DFT results

DFT-r2SCAN gives ZrVZn₄ (space group No. 123) a net spin moment of 0.00 μB per atom.

DFT-r2SCAN gives Hf₃Hg₂B₄ (space group No. 164) a net spin moment of 0.00 μB per atom.